First-principles data

| formula | case | method | remark | potential energy gain after 1.2 fs [eV] | potential energy gain after 7.1 fs [eV] | potential energy gain after 13 fs [eV] | potential energy gain after 19.1 fs [eV] | potential energy gain after 25.7 fs [eV] | potential energy gain after 32.9 fs [eV] |
|---|---|---|---|---|---|---|---|---|---|
| (100) surface of silicon, initially bare with p(2×2) buckled dimers, after addition of 10.2 chlorine atoms per square nanometer | one impact of a neutral 25 eV Ar atom, incident along the normal, on a line that passes 1.55 Å from Cl 0.7 Å below the top and 1.81 Å from Cl 1.9 Å below the top, slab at 0 K, depths below the host's highest atom, negative above it | r2SCAN molecular dynamics | one trajectory, not a mean | -0.02 | 0.05 | 0.64 | 2.97 | 5.59 | 5.22 |